At the r2SCAN+D3(BJ) level, neutral antisite zirconium on the selenium sublattice (site 2 of 4) in Zr2TiS2Se4 (P3m1, trigonal) (supercell size: 36 atoms) (remark: doubtful: a label or description may not fit the structure that was computed) shows a mean outward relaxation of the nearest neighbours around the defect of -0.025 angstrom and a maximum host-atom displacement Δr_max of 0.136 angstrom.

At the PBEsol level, Te substituting for Cu in 2H-CuAlO2 (P63/mmc) (1 in 8) shows a substitutional energy of 0.45 eV.

According to WC, CdIn2SiAs4 (I-42m, tetragonal) has a V/N of 25.9 Å³ per atom.

According to HSE06, the (110) surface of MoGeO4 (I41md) (4.5 Å film) has a calculated minimum direct band gap of 3.199 eV and a maximum local spin moment of 0.000 μB.